DFT results

## TiOsSi (space group Ima2), r2SCAN structure, axes c < a < b
r²SCAN + spin-orbit coupling + Boltzmann transport with a constant mean free path results
remark: the same calculation in r2SCAN missed its lab check; a component's sign depends on the scattering that is assumed; so anisotropic that a polycrystal's value can lie far from the mean
ordinary Hall coefficient for B ∥ a and ωcτ ≪ 1 at 295 K (RH < 0 for electrons): -1.64 ×10⁻¹⁰ m³/C
ordinary RH (B ∥ b, B → 0, 295 K): 4.15 ×10⁻¹⁰ m³/C
low-field ordinary Hall coefficient RH at 295 K for B ∥ c: -9.57 ×10⁻¹⁰ m³/C
directionally averaged low-field Hall coefficient R0 at T = 295 K: -2.36 ×10⁻¹⁰ m³/C

## amorphous InGaZnO4, In atom (neighbours O at 2.06, 2.19, 2.20 and 2.20 Å; nearest metal Zn at 3.00 Å; 2.22 Å from the defect) with the most spin in its sphere at an O vacancy (charge +1; the missing O was bonded to 1 In and 3 Zn; nearest metals Zn at 1.9 Å, Zn at 2.0 Å, In at 2.2 Å, Zn at 2.4 Å and Ga at 3.4 Å)
r²SCAN results
remark: not checked against measurements; a learned potential made the glass; it may ionize in a larger cell; this method's Ga and In couplings were 30 to 70% too small in two measured radicals; the isotropic part lacks core polarization; this form is never the stable one in HSE06
isotropic hyperfine constant A_iso of ¹¹⁵In: 4627 MHz
smallest-magnitude principal value of the ¹¹⁵In hyperfine tensor: 4578 MHz
¹¹⁵In HFCC (intermediate-magnitude principal component): 4580 MHz
¹¹⁵In A-tensor principal value (largest by absolute value): 4721 MHz

## low-cristobalite SiO2 (101) facet terminated by single silanols at 4.9/nm², Cl atom (in BClH2N; bonded to B) of the adsorbed product of the step O-BCl2* + NH3 → O-BCl(NH2)* + HCl (earlier: BCl3 binds at O-H and loses Cl as HCl), coverage 0.61 per nm²
r²SCAN ΔSCF on r²SCAN+rVV10 geometries results
remark: its lab check passed, but had no case like this; the product may have lower forms
Cl 2p3/2 BE (vs. E_vac of the adsorbate-free surface, one-point calibration to experiment): 205.82 eV

## pristine Mo(110) surface, reaction SiH3(NiPr2) → SiH3* + NiPr2* (dissociative adsorption), 1.12 nm² cell
r²SCAN+rVV10 results
transition-state Bader charge of the reacting Si atom: 1.32 e
transition-state Bader charge of the reacting N atom: -1.12 e

## N diffusion into the W(110) surface, the most weakly bound atom of an adsorbed layer of 5.3 N atoms/nm² (3 per cell), with the others left on the surface, from its most stable site on the surface to that up to 2.15 Å deep
RPBE + harmonic transition-state theory on rescaled rev-vdW-DF2 geometries and vibrations results
remark: not checked against measurements
common logarithm of the first-order rate constant (s⁻¹) at 200 °C: -16.9
common logarithm of the first-order rate constant (s⁻¹) at 300 °C: -11.8
common logarithm of the first-order rate constant (s⁻¹) at 400 °C: -8.2

## the reaction Ir(MeCp)* + O* → Ir(cyclo[C(CH2)CHCHCHCH])* + OH* on Ir(111)
harmonic transition-state theory on rev-vdW-DF2 results
remark: this method missed its lab check on barriers; the barrier may be too low, as DFT didn't follow the whole path
log10 of the forward rate coefficient in s⁻¹ per surface site at 200 °C, for unit coverages of the reactants: -0.4
log10 of the forward rate coefficient in s⁻¹ per surface site at 300 °C, for unit coverages of the reactants: 1.8
log10 of the forward rate coefficient in s⁻¹ per surface site at 400 °C, for unit coverages of the reactants: 3.4
common logarithm of the rate constant of the back reaction in s⁻¹ per site, at 300 °C and unit coverages: 5.9

## gas-phase reaction ZrCl3Br → ZrCl2Br + Cl
ωB97M(2)//PBE0-D3(BJ) results
remark: not checked against measurements
ΔH_diss(298 K) of the bond: 472.4 kJ mol⁻¹

## free-standing (-111) slab of monoclinic (P21/c) ZrO2 with 5 cation layers, with 3 H2O taken up on each face per 44 Å² cell
r²SCAN+rVV10 results
remark: not checked against measurements
E_form from bulk monoclinic P21/c and free molecular H2O at 0 K: -20.7 meV per cation

## In-Ga-Zn oxide (amorphous, 1:1:2 metal atomic ratio), In atom (bonded to 5 O and 1 H; to 5 O without the defect; 2.42 Å from the defect) at interstitial H (charge -1; as H on metal; nearest metals Ga at 1.6 Å, Ga at 2.4 Å, In at 2.4 Å, Zn at 2.5 Å and Zn at 3.2 Å)
HSE06 on r²SCAN geometries results
remark: such values missed their lab check, which had only other elements; a learned potential made the glass; usually not the lowest form at this charge; the sign means little, as η is near 1
¹¹⁵In NQCC (C_Q): 226 MHz

## cubic Y2O3 (space group Ia-3), vacancy of O next to interstitial H, charge -1
r²SCAN results
remark: such values missed their lab check, which had only other elements
initial-state Y 3d core-level binding energy shift relative to the pristine crystal for an atom 1.2 Å from the defect center: -0.23 eV
initial-state Y 3d core-level binding energy shift relative to the pristine crystal for an atom 2.8 Å from the defect center: -0.33 eV
initial-state Y 3d core-level binding energy shift relative to the pristine crystal for an atom 2.9 Å from the defect center: -0.27 eV
initial-state Y 3d core-level binding energy shift relative to the pristine crystal for an atom 3.1 Å from the defect center: -0.20 eV
initial-state Y 3d core-level binding energy shift relative to the pristine crystal for an atom 3.2 Å from the defect center: -0.19 eV
Y 3d binding energy shift from the defect-free crystal in the initial-state approximation, for one atom 4.1 Å from the defect centre (lower value of 2 site types at this distance): -0.35 eV

## a-HfO2 (6.7 OH/nm²), reaction [C4H4N]* + HfCl4 → Cl* + [C4H4N]HfCl3 at a full inhibitor layer of pyrrole (bound by pyrrole + OH* → C4H4N* + H2O; 3.3 per nm²), 1.19 nm² cell, gas at 10 Pa
transition-state theory on HSE06-D3(BJ)//r²SCAN+rVV10 results
remark: not checked against measurements; from a constrained structure, not a true saddle; in the adsorbed product the ligand only bridges to the surface; one patch of a glass that a learned potential made; other bonds change too; the products lie above the transition state; with estimated vibrations
log10(r_net / s⁻¹) per site at 150 °C, competing reactions neglected: 4.1
log10(r_net / s⁻¹) per site at 250 °C, competing reactions neglected: 3.9
log10(r_net / s⁻¹) per site at 350 °C, competing reactions neglected: 3.4

## In-Ga-Zn oxide (amorphous, 2:2:1 metal atomic ratio), O atom (bonded to 3 Ga at 1.87 to 1.90 Å), defect-free, quenched sample 2
HSE06 on r²SCAN geometries results
remark: such values missed their lab check; a learned potential made the glass
C_Q (e²qQ/h) of ¹⁷O: 6.02 MHz